First-principles data

When GaAl4N2As3 (space group I-4m2) (on the lattice of InAl4N2As3) is calculated with DFT (r2SCAN), the single-crystal elastic constant C44 is 73.30 GPa, the ν (Hill average) is 0.228, the longitudinal wave speed cL in a polycrystal is 6.371 km/s, the isotropic aggregate VS is 3.783 km/s and the θD from the mean sound velocity is 478.7 K.
When Fe₃Pt₁₂Al (space group P4/mmm) is calculated with HISS, the electronic DOS in a window of about ±0.4 eV centered on the Fermi energy is 0.306 states/eV per atom, the spin polarization P close to the Fermi level is -10.87 % and the max. atomic spin moment ms is 4.002 μB.
When beta-BiFeO3 (space group Pnma) (at 6 GPa) is calculated with PBEsol+DMFT (remark: not the ground state), the largest lasting magnetic moment of any d shell in the paramagnetic regime is 4.678 μB and the maximum short-time (τ = 0) d-shell moment is 4.707 μB.
We ran vdW-DF-cx on SrRhIrGe₂ (space group I4̄m2) (+1% (110) biaxial strain) and found that its electronic DOS in a window of about ±0.2 eV centered on the Fermi energy is 0.282 states/eV per atom, its strain energy is 2.594 meV per atom and its average of the two in-plane principal stresses (tension taken as positive) is 2.082 GPa.
We ran PBEsol+DMFT on Ca₂Ni₆SnC (space group R3̄m) ((0001)-plane biaxial strain: +2.4%, cell clamped out of plane) and found that its largest lasting magnetic moment of any d shell in the paramagnetic regime is 0.072 μB, its maximum short-time (τ = 0) d-shell moment is 0.986 μB and its effective mass enhancement is 1.397.
When C5H5NO3S (space group P21/c) is calculated with TASK, the electron band mass is 2.45 m0.
We ran r²SCAN+SOC on PdPt₃Se₈ (space group R3̄) (+1.6% (0001) biaxial strain) and found that its electronic DOS in a window of about ±0.4 eV centered on the Fermi energy is 0.622 states/eV per atom.
We ran SevenNet-l3i5 (machine-learned potential) on Pd₁₀AlGaAs₂ (space group I4/mmm) and found that its single-crystal elastic constant C44 is 62.83 GPa, its ν (Hill average) is 0.359, its longitudinal wave speed cL in a polycrystal is 4.731 km/s, its isotropic aggregate VS is 2.218 km/s and its θD from the mean sound velocity is 295.8 K.
We ran DFT (PBEsol) on Cs₂AgAuS₂ (space group Ama2) and found that its average volume per atom is 28.1 A^3/atom.
We ran PET-MAD-S 1.6 (machine-learned potential) on Lu₆O₃N₂ (space group C2/m) (-1.5% (100) biaxial strain) and found that its average volume per atom is 14.2 A^3/atom.
We ran PET-MAD-S 1.6 (machine-learned potential) on Mg2PbBe2Te5 (space group R3m) (remark: without LO-TO splitting) and found that its ω_max(Γ) is 443 1/cm.
When Pd₂CuSn (space group Pmmm) is calculated with r²SCAN-L, the electronic DOS in a window of about ±0.4 eV centered on the Fermi energy is 0.460 states/eV per atom.
When iridium trioxide (space group R3̄c) (-1% (112̄0) biaxial strain) is calculated with DFT (r2SCAN), the electronic DOS in a window of about ±0.2 eV centered on the Fermi energy is 0.438 states/eV per atom, the strain energy is 2.388 meV per atom and the average of the two in-plane principal stresses (tension taken as positive) is -3.248 GPa.
We ran MS-B86bl on Ga₅AlN₂As₄ (space group Cm) ([001] axis strained uniaxially by +3%) and found that its electronic DOS in a window of about ±0.4 eV centered on the Fermi energy is 0.032 states/eV per atom.
We ran DFT (PBEsol) on rutile TiO2 (space group P42/mnm) and found that its compression modulus is 227 GPa. In the lab, it shows a bulk modulus of 209 GPa (rutile, ultrasonic).
We ran hybrid DFT (HSE06) on LaY₂RhPd₂Al₃ (space group Amm2) ([001] axis strained uniaxially by +3%) and found that its electronic DOS in a window of about ±0.2 eV centered on the Fermi energy is 0.504 states/eV per atom.